Simulation summary

## reduced-density amorphous InGaZnO<sub>4</sub> (ρ = 5.53 g cm⁻³), O atom (bonded to 3 In and 1 Zn at 2.02 to 2.30 Å), quenched structure 7, no defects
r²SCAN with semicore states results
remark: such values missed their lab check; a learned potential made the glass
quadrupole coupling C_Q of ¹⁷O: 2.00 MHz